DFT results

DFT-r2SCAN run on Ca4Ga2As2S3 in P-3m1 finished: formation energy = -1.68 eV atom⁻¹
r2SCAN+rVV10 run on Pb4OSe3 in P21/m finished: formation energy = -0.77 eV atom⁻¹
DFT-r2SCAN run on MgIr₂Ge in Fm3̄m finished: formation energy = -0.35 eV atom⁻¹
DFT-r2SCAN run on HfGe in Fm3̄m finished: formation energy = -0.70 eV atom⁻¹
DFT-r2SCAN run on Ac₂IrHg in Fm3̄m finished: formation energy = -0.49 eV atom⁻¹
r2SCAN+rVV10 run on KAgTeO₃ in R3c finished: formation energy = -1.11 eV atom⁻¹
DFT-r2SCAN run on PtInSn in F-43m finished: formation energy = -0.56 eV atom⁻¹
DFT-r2SCAN run on Ta2Be2Ge in P4/mbm, no spin finished: formation energy = -0.19 eV atom⁻¹
DFT-r2SCAN run on BaIn₆ in R3̄m finished: formation energy = -0.34 eV atom⁻¹
DFT-r2SCAN run on Pr3AgO6 in P-1 finished: formation energy = -2.75 eV atom⁻¹
DFT-r2SCAN run on Li2TiSiO5 in P4/nmm finished: formation energy = -2.95 eV atom⁻¹
DFT-r2SCAN run on AcPtSn in P-62m finished: formation energy = -1.08 eV atom⁻¹
optB86b-vdW run on Li2Ag3H in P-3m1 finished: formation energy = -0.19 eV atom⁻¹
DFT-HSE06 run on Rb₂AgInF₆ in Fm3̄m finished: formation energy = -2.48 eV atom⁻¹
DFT-HSE06 run on ZnSb2O6 in P-31m finished: formation energy = -1.38 eV atom⁻¹
r2SCAN+rVV10 run on Li₂PdCl₅ in C2/m finished: formation energy = -1.38 eV atom⁻¹
DFT-r2SCAN run on Pb3IF5 in P-6m2 finished: formation energy = -2.17 eV atom⁻¹
r2SCAN+rVV10 run on MnZn₂As₂ in P3̄m1 finished: formation energy = -0.24 eV atom⁻¹
DFT-r2SCAN run on Mn₁₃ZnSi₂₁P in C2 finished: formation energy = -0.21 eV atom⁻¹
r2SCAN+rVV10 run on chlorine(IV) oxide (ClO₂) in P1̄ finished: formation energy = 0.08 eV atom⁻¹
DFT-r2SCAN run on TbTaRu₂ in Fm3̄m finished: formation energy = -0.37 eV atom⁻¹
r2SCAN+rVV10 run on Li₂Sn₂Te₃ in R3̄m finished: formation energy = -0.62 eV atom⁻¹
DFT-r2SCAN run on Bi₂CdS₄ in Fd3̄m finished: formation energy = -0.51 eV atom⁻¹
DFT-r2SCAN run on ReAl₃B₈ in R3̄m finished: formation energy = -0.06 eV atom⁻¹
DFT-r2SCAN run on KPtP in P6₃/mmc finished: formation energy = -0.62 eV atom⁻¹
DFT-r2SCAN run on sodium tetrachloroiodate (NaICl₄) in C2/m finished: formation energy = -0.86 eV atom⁻¹
DFT-PBE run on CaLaTl₂ in Fm3̄m finished: formation energy = -0.44 eV atom⁻¹
DFT-r2SCAN run on CrCuB in Cmcm finished: formation energy = -0.15 eV atom⁻¹
DFT-r2SCAN run on Mo2Cu3Ga8 in I-43d finished: formation energy = -0.20 eV atom⁻¹
r2SCAN+rVV10 run on CsPd₄Bi₅ in P6̄m2 finished: formation energy = -0.32 eV atom⁻¹
r2SCAN+rVV10 run on zavaritskite (bismuthyl fluoride) finished: formation energy = -2.01 eV atom⁻¹
DFT-r2SCAN run on CsLaP₄O₁₂ in P2₁ finished: formation energy = -2.67 eV atom⁻¹